Compound; Space group; Functional; Result
Fr₄PtO₄ (francium platinum oxide); I4/m, no. 87; r²SCAN+rVV10; "field gradient Vzz (Fr) 24.3 ×10²¹ V/m²; field gradient's asymmetry (Fr) 0.08; field gradient Vzz (O) 7.32 ×10²¹ V/m²; field gradient's asymmetry (O) 0.63; quadrupole coupling size (O) 4.53 MHz; highest NQR line (O) 1.27 MHz"
MgSr₃SiN₄; Pnna, no. 52; DFT-r2SCAN; "field gradient Vzz (Mg) -2.43 ×10²¹ V/m²; field gradient's asymmetry (Mg) 0.16; quadrupole coupling size (Mg) 11.7 MHz; highest NQR line (Mg) 3.49 MHz; field gradient Vzz (Si) -1.56 ×10²¹ V/m²; field gradient's asymmetry (Si) 0.43"
Sc-Ru-Ga-Sn compound Sc₄Ru₂GaSn; R3̄m, no. 166; DFT-r2SCAN; "field gradient Vzz (Ru) -0.28 ×10²¹ V/m²; field gradient's asymmetry (Ru) 0.00; quadrupole coupling size (Ru) 3.17 MHz; highest NQR line (Ru) 0.951 MHz; field gradient Vzz (Ga) -0.12 ×10²¹ V/m²; field gradient's asymmetry (Ga) 0.00"
Ba₃YPd₂O₉ (barium yttrium palladium oxide); P3̄m1, no. 164; DFT-r2SCAN; "field gradient Vzz (Y) -0.65 ×10²¹ V/m²; field gradient's asymmetry (Y) 0.00"
Sr2Ag3Zn4Al; P-4m2; DFT-r2SCAN; "field gradient Vzz (Sr) 1.81 ×10²¹ V/m²; field gradient's asymmetry (Sr) 0.05; quadrupole coupling size (Sr) 13.4 MHz; highest NQR line (Sr) 2.23 MHz; field gradient Vzz (Al) -1.08 ×10²¹ V/m²; field gradient's asymmetry (Al) 0.00"
Cu₃Te₂O₆Br₂; C2/m, no. 12; r²SCAN+U+rVV10; "field gradient Vzz (Te) -46.0 ×10²¹ V/m²; field gradient's asymmetry (Te) 0.29; field gradient Vzz (Br) 17.6 ×10²¹ V/m²; field gradient's asymmetry (Br) 0.96; quadrupole coupling size (Br) 131 MHz; highest NQR line (Br) 75.1 MHz"
Ti₆GaSb₂ (titanium gallium antimonide); P6̄2m, no. 189; DFT-r2SCAN; "field gradient Vzz (Ga) -5.23 ×10²¹ V/m²; field gradient's asymmetry (Ga) 0.00; quadrupole coupling size (Ga) 21.6 MHz; highest NQR line (Ga) 10.8 MHz; field gradient Vzz (Sb) 5.43 ×10²¹ V/m²; field gradient's asymmetry (Sb) 0.00"
SrMn₃Ge₂ (strontium manganese germanide); P6₃/mmc, no. 194; DFT-r2SCAN; "field gradient Vzz (Sr) -2.71 ×10²¹ V/m²; field gradient's asymmetry (Sr) 0.00; quadrupole coupling size (Sr) 20.0 MHz; highest NQR line (Sr) 3.33 MHz; field gradient Vzz (Ge) 3.24 ×10²¹ V/m²; field gradient's asymmetry (Ge) 0.00"